Simulation summary

With rev-vdW-DF2, we obtain for the MoO$_{2}$(C$_{2}$H$_{4}$)F adsorbate on Mo(110) a C-C bond length of the adsorbed species of 1.49 Å, an intra-adsorbate Mo–H bond length of 2.01 Å, an intra-adsorbate Mo–F bond length of 1.91 Å and a longest intra-adsorbate Mo-O bond length of 2.13 Å.
Calculations on an ordered monolayer of the phosphonic acid C8H19O3P (R-PO(OH)2 → RPO3H* + ½ H2, R = octyl) on (0001) face of bare cobalt (surface density 4.76 molecules per nm², 1 in each cell) with rev-vdW-DF2 (remark: not checked against measurements) yield an energy of reaction per attached molecule starting from the unfunctionalised substrate and the gas (negative if downhill) of -2.32 eV, a monolayer formation energy per unit area from the uncoated surface and the gas (negative if favourable) of -11.0 eV/nm² and a work function Φ of the uncoated substrate of 5.23 eV.
Calculations on oxygen incorporated interstitially at the coincidence phase boundary between (110)-oriented tetragonal MoSi$_{2}$ and Si-terminated, (111)-oriented cubic (3C) SiC (one solute atom per 0.71 nm², with SiC strained -2% and -2.3% to fit a 4:9 surface-cell match at 0.1° rotation) with DFT (r2SCAN) (remark: not checked against measurements; an idealized interface, with no sites tried inside the SiC; includes a transfer of charge that parted faces wouldn't have) yield a free-surface segregation energy from an interstitial site in bulk MoSi$_{2}$ (negative if bound), solute on the SiC fracture surface of -5.36 eV.
Calculations on gaseous AlMe2(NMe3) (name: dimethyl(trimethylamine)aluminium) with PBE0-D3(BJ)//ωB97X-D3(BJ) (remark: not checked against measurements) yield an ionization energy without geometry relaxation of 5.68 eV, an adiabatic ionization energy of 4.70 eV, an AEA of 0.05 eV and an anion vertical electron detachment energy (VEDE) of 0.58 eV.
Calculations on an O atom (neighbours In at 2.01 Å (which has 5 O), In at 2.09 Å (6 O), In at 2.11 Å (6 O)) in amorphous InGaZnO4 of low density (4.75 g/cm³) (defect-free, quenched sample 6) with LAK ΔSCF on r²SCAN geometries (remark: not checked against measurements; a learned potential made the glass) yield an O 1s chemical shift in binding energy, referenced to the average of all O sites in the defect-free film of -0.12 eV.
With harmonic transition-state theory on rev-vdW-DF2, we obtain for CH$_{3}$CH$_{2}$CH$_{2}$(ads) → CH$_{3}$CHCH$_{2}$(ads) + H(ads) on Ni-terminated δ-Ni$_{2}$Si(100) (axes b < a < c) (remark: this method missed its lab check on barriers) a log10 of the forward rate constant in s⁻¹ at 200 °C of 12.6, a log10 of the forward rate constant in s⁻¹ at 300 °C of 12.7, a log10 of the forward rate constant in s⁻¹ at 400 °C of 12.8 and a log10 of the reverse rate constant in s⁻¹ at 300 °C, per site at unit coverages of 9.0.
With rev-vdW-DF2, we obtain for the reaction cyclo[CH(SiH2)CHCHCHCH]* → (Cp)* + SiH2* on Sc/Si-terminated ScSi(010) (axes c < a < b) (remark: not checked against measurements; the program warned about an electronic state) a reaction energy for separately adsorbed reactants and products of -0.85 eV.
With r²SCAN+rVV10, we obtain for the etch step (*O)SiF3 + HCl(g) → *OH + SiClF3(g) (HCl breaking the last Si-O back bond; once the site has reacted with 1 HF) on a-SiO$_{2}$ with 4.1 OH/nm² (reactant-state bonds at one Si centre: r(Si–F) = 1.56/1.57/1.57 Å, r(Si–O) = 1.59 Å, cell area = 1.45 nm²) (remark: one patch of a glass that a learned potential made; one site of one small amorphous model; the surface is metastable, as it has a lower form) a zero-point correction to the activation barrier from the adsorbed state of 0.00 eV, a ΔZPE of the transition state relative to the separated reactants of 0.06 eV, a zero-point correction to the adsorption energy before reaction of 0.06 eV and a ΔZPE of reaction (separated reactants → separated products) of 0.10 eV.
With hybrid DFT (HSE06), we obtain for a Cu interstitial (Cu$_{i}$) in ζ-Nb$_{2}$O$_{5}$ (using elemental reference phases for the atomic chemical potentials) (remark: a lower state may be missing; not checked against measurements) a defect formation energy at the valence band maximum (q = 0) of 1.83 eV.
With binary-encounter-Bethe (BEB) theory on Hartree-Fock orbitals with an ωB97M-V threshold, we obtain for gaseous Si(O)H2 (name: dihydridooxosilicon) a maximum total electron ionization cross section σ$_{max}$ of 5.23 Å².
Calculations on the first transition state in the aqueous cleavage of the Si-Si bond of Si(GeH3)2(OH)-SiH3 (a cluster model of SiGe) by water (3 further explicit waters, in pure water, direct path with no adduct; at this point: Si-O forms, Si-Si breaks and H transfer) with ωB97M-V/SMD//B3LYP-D4 yield a Si–Si(leaving group) Wiberg bond index of 0.15, an IAO charge on the central Si atom of 1.09 e, a net atomic charge of the leaving Si from IAO population analysis of -0.27 e and a Si-O Wiberg bond order (forming bond) of 0.66.
With r²SCAN on r²SCAN+rVV10 geometries, we obtain for a C atom (bonded to H, 2 C and Hf; one of 10 alike) of intact adsorbed HfCp2Me2 on Ru(0001), with a quarter layer of O in hcp hollows (2×2) (coverage 0.99 per nm²) (remark: at best metastable, as a reacted form is lower; the hole is probably overscreened in this small cell) a q$_{Bader}$(C) with the core hole (hole charge included) of -1.30 e and a Bader electrons gained by the adsorbate upon core-hole creation (overestimates the charge transfer) of 0.64.
With hybrid DFT (HSE06), we obtain for model 2 of the a-SiO$_{2}$/a-InGaZnO$_{4}$ interface with a nearby O vacancy and added F (z = 3.4 Å into amorphous InGaZnO$_{4}$, with z = 0 at interface 2) (remark: one site in one model; includes a wider rearrangement of the stack; a lower structure may be missing; not checked against measurements) a binding energy of F relative to a free F atom (positive if bound), Fermi level at the VBM of amorphous InGaZnO$_{4}$ of 3.32 eV and a detachment energy of fluorine as a free atom when the Fermi level lies at midgap of amorphous InGaZnO$_{4}$ of 4.63 eV.
With r²SCAN+rVV10, we obtain for monoclinic (P21/c) HfO2 with Sr on 3.12% of the cation sites and compensating vacancies on 1.56% of the O sites (clamped to the polar phase's (111) plane at +2% biaxial strain, in its own lowest orientation, one quasi-random Hf31SrO63 cell) a mean Born dynamical charge of Sr of 2.69 e, a mean Born dynamical charge of Hf of 5.13 e and a mean Born dynamical charge of O of -2.57 e.
With PBE0-D3(BJ)//ωB97X-D3(BJ), we obtain for gaseous SiBr⁻ (triplet, anion of: bromosilylidyne radical) (remark: the singlet is spin-contaminated, so the true gap is probably about twice this) a ΔE$_{elec}$(singlet − triplet) of 0.21 eV.
Calculations on C$_{2}$H$_{6}$* decomposition to C$_{2}$H$_{5}$* + H* over Mo/N-terminated β-Mo$_{2}$N(001) with RPBE//rev-vdW-DF2 (remark: the reactant is unbound in this method, so this means little) yield an energy barrier for the surface reaction from the adsorbed initial state of 0.93 eV.